Q: What does r2SCAN give for an O atom (bonded to 2 Ga and 1 Zn; 3.40 Å from the defect) at an O vacancy holding one H (charge +1; as H on metal; the missing O was bonded to 2 Ga and 1 Zn; nearest metals Ga at 1.7 Å, Zn at 1.8 Å, Ga at 3.0 Å, Zn at 3.3 Å and Ga at 3.5 Å) in amorphous Ga-Zn-O with Ga:Zn = 2:1 (remark: not checked against measurements; a learned potential made the glass; without the cell's charged background, about 0.2 eV higher per unit of positive charge; with the core hole its sign may differ)?
A: The initial-state O 1s core-level shift (CLS) from the mean O binding energy in the defect-free film is -0.04 eV and the initial-state ΔBE(O 1s) vs. the same atom without the defect is -0.14 eV.

Task: estimate the rev-vdW-DF2 on r²SCAN+rVV10 geometries result for an isolated In atom on suspended defect-free single-layer 2H-MoS$_{2}$, strained 2% biaxially in tension (remark: not checked against measurements).
Answer: barrier to cross the sheet from its landing position 5.67 eV

Task: estimate the RPBE result for oxygen vacancy (V_O) in the vicinity of the HfO$_{2}$/Si(001) interface (6.5 Å into the amorphous HfO2 from interface 1, the upper (001) face of Si against HfO2, total charge 0, reaction: the O vacancy + H2 → 2 H on its cations) (remark: one path at one site in one model; the H2 is bound to the site; a doubtful saddle; no saddle lies above both ends; not checked against measurements).
Answer: reverse energy barrier 1.77 eV

Task: estimate the r²SCAN+rVV10 result for a free-standing (-111) slab of monoclinic (P21/c) Hf$_{0.5}$Zr$_{0.5}$O$_{2}$ with 6 cation layers (Mg-doped on Hf sites, 1 Mg and 1 O vacancy per 44 Å² cell, Hf and Zr alternating by plane, bare, dopants in the second cation layer) (remark: not checked against measurements; includes a move of the O vacancy to the surface).
Answer: solution energy of Mg taking up rock-salt MgO and giving off monoclinic HfO$_{2}$ 1.380 eV per Mg and ΔE$_{vac}$(doped) − ΔE$_{vac}$(undoped) with ΔE$_{vac}$ taken as dopant-side face minus far face -0.70 eV

Q: What does r2SCAN give for an O vacancy near the interface of Al2SiO5 on GaN(0001) (5.0 Å into the amorphous Al2SiO5 from interface 1, the Ga face, (0001), of GaN against Al2SiO5, total charge 0, reaction: the O vacancy + H2 → 2 H on its cations) (remark: one path at one site in one model; may include a change elsewhere in the stack; not checked against measurements)?
A: The forward activation energy is 1.72 eV, the reverse energy barrier is 2.37 eV and the energy of the final state relative to the initial state is -0.65 eV.

Task: estimate the DD-PBE0 on HSE06 geometries result for titanium substituting for aluminum neighboring silicon substituting for aluminum ($\mathrm{Ti_{Al}}$–$\mathrm{Si_{Al}}$) in 2H-aluminum nitride (charge -1, spin 3/2, about C1 symmetry, nucleus: Ti with 4 N at 2.07 to 2.24 Å, part of the defect and with the most spin) (remark: transition-metal guests' couplings missed their lab check; much of the isotropic part may be the PAW potential's error; the orbital term is left out, and may be large).
Answer: ⁴⁷Ti isotropic hyperfine coupling constant 10.3 MHz

Task: estimate the HSE06+D3(BJ) result for the S_O substitutional defect near the interface of amorphous Al$_{2}$O$_{3}$ on 1L MoS$_{2}$ (distance to interface 1 = 1.0 Å, in a-Al$_{2}$O$_{3}$, Al coordination number 3) (remark: one site in one model; a metastable level; includes a wider rearrangement of the stack; not converged with the cell's size; this method missed its lab check; includes rebonding).
Answer: ΔQ = (Σ m$_{i}$ ΔR_i²)^½ between charge states +2 and +1 3.9 amu^½ Å

Task: estimate the optB88-vdW//rev-vdW-DF2 result for breakdown of CH$_{3}$CCCHCCHCH already adsorbed on Co/Si-terminated CoSi$_{2}$(110) into CHCHCCHC* and CH$_{3}$C* (remark: not checked against measurements).
Answer: ΔE$_{rxn}$ (species adsorbed separately) 0.10 eV